Simulation summary

Crystal	Case	Functional	Remark	Free-surface segregation energy from a substitutional site in bulk Mo (negative if bound) (solute at its most stable site on either fracture surface) [eV]
P at the Σ5 (210)[001] symmetric tilt grain boundary in bcc Mo	one solute atom per 0.89 nm²	r2SCAN	not checked against measurements	-3.39